a single Mn adatom on Cu(110) under 3% of biaxial tension by r2SCAN+rVV10 (remark: not checked against measurements; the adatom is metastable, as it's lower once it enters or rearranges the surface) → hopping diffusion barrier in the easiest direction 0.115 eV, hopping diffusion barrier in the second easiest direction 1.096 eV, barrier for exchange with a surface atom 0.263 eV
reaction NiCp(NO)(g) + 1/2 (CH3)3CNH2(g) → Ni(s) + 9/4 C2H4(g) + 3/2 HCN(g) + CO(g) by ωB97M-V with measured sublimation enthalpies (remark: this method missed its lab check) → reaction enthalpy at 298 K 0.02 eV
m-ZrO2, complex formed by F incorporated on the O sublattice and Nb incorporated on the Zr sublattice (F_O–Nb_Zr), charge +1, spin 1/2, on the O site with 3 Zr at a mean 2.09 Å, about C1 symmetry, nucleus: O with 1 Nb at 2.08 Å and 3 Zr at 2.19 to 2.29 Å, 2.08 Å from the atom with the most spin by PBEsol on HSE06 geometries → isotropic ¹⁷O hyperfine coupling a 2.83 MHz, axial ¹⁷O hyperfine coupling b (A∥ = a + 2b) -4.04 MHz, quadrupole coupling eQVzz/h of ¹⁷O -1.60 MHz, net spin on the atom (in its Voronoi cell) 0.033 electrons
ZnInGaO4 (No. 160), oxygen vacancies, ordered model, (3 Ga + 1 Zn)-coordinated O site, neutral, 1e20 defects/cm³ by PBEsol (partly with r2SCAN force constants) + T-matrix and Boltzmann transport (remark: the same calculation in r2SCAN missed its lab check; the real, disordered material conducts heat much less well; a lower structure may have been missed; this charge state may not be the stable one) → mean phonon-defect scattering rate (0.5 THz) 0.016 ns⁻¹, mean phonon-defect scattering rate (1 THz) 0.26 ns⁻¹, mean phonon-defect scattering rate (1.5 THz) 1.5 ns⁻¹, mean phonon-defect scattering rate (2 THz) 7.3 ns⁻¹, mean phonon-defect scattering rate (3 THz) 46 ns⁻¹